Simulation summary

The reaction Si-C + NH3 → Si-NH2 + H-C of one molecule with one Si-C bond in amorphous SiCN:H with a hydrogen content of 39 at.% (simulation cell Si$_{36}$N$_{22}$C$_{28}$H$_{54}$) (at one 1.9 Å bond picked as typical, with the attacked Si bonded to 1 N and 3 C, and the leaving C to 1 H and 3 Si at angles of 104°, 110° and 121° to the bond) was studied in r²SCAN+rVV10 (remark: the glass is a bond-switching model), where its zero-point correction to the energy of the molecule beside the bond before it reacts (relative to the free gas and the empty glass) equals 0.14 eV, its zero-point correction to the transition-state energy (relative to the free gas and the empty glass) equals -0.05 eV and its zero-point correction to the reaction energy (from the free gas and the empty glass) equals 0.08 eV.
Within r²SCAN+rVV10, the reaction Si-CH3 + HCl → Si-Cl + CH4 of one molecule with one Si-CH3 bond in organosilicate glass (SiCOH) with CH3/Si = 1/3 (Si$_{30}$C$_{10}$O$_{55}$H$_{30}$ model) (at one 1.84 Å bond picked for a low transition state, with the attacked Si bonded to 3 O and 1 C, and the leaving C to 3 H and 1 Si at angles of 111°, 111° and 111° to the bond) (remark: the glass is a bond-switching model) is found to have a zero-point correction to the energy of the molecule beside the bond before it reacts (relative to the free gas and the empty glass) of 0.06 eV, a zero-point correction to the transition-state energy (relative to the free gas and the empty glass) of 0.06 eV and a zero-point correction to the reaction energy (from the free gas and the empty glass, with the by-product removed to the gas) of 0.08 eV.